Compound, Space group, Case, Functional, Result
Sc6Al2CN, Fm-3m, "+2.4% uniaxial strain along [111], other dimensions held", hybrid DFT (HSE06), density of states within about 0.2 eV of the Fermi level 0.268 states/eV per atom
zirconium ditelluride, R-3m, +0.5% biaxial strain in the (0001) plane, r2SCAN+rVV10, "density of states within about 0.2 eV of the Fermi level 0.200 states/eV per atom; mean Fermi velocity 4.091 10⁵ m/s; energy relative to the unstrained cell 0.400 meV/atom; mean in-plane stress, positive in tension 0.438 GPa"